{"compound": "Ba2SiTe2S2", "space_group": "P21/m", "method": "r2SCAN+rVV10", "heat of formation [eV/atom]": -1.63}
{"compound": "Sc2GaTe", "space_group": "P63/mmc", "method": "LDA", "heat of formation [eV/atom]": -0.80}
{"compound": "Ni2Al3", "space_group": "I4/mmm", "method": "r²SCAN", "heat of formation [eV/atom]": -0.53, "lab value": "Ni2Al3 (P-3m1): formation enthalpy -0.585 eV/atom (298 K)"}
{"compound": "ZrZnIn", "space_group": "Cmmm", "method": "r²SCAN", "heat of formation [eV/atom]": -0.37}